PBEsol gives Al5Co2MnPtAu (Pm) a mean distance from the Au site to its 14 nearest neighbours of 2.828 Å.